Computed values

Q: What does PBEsol, from the optical spectrum give for cubic Li2NiGe [#216] (wavelength: 633, thickness: 10)?
A: The plasma energy of the free electrons is 6.79 eV.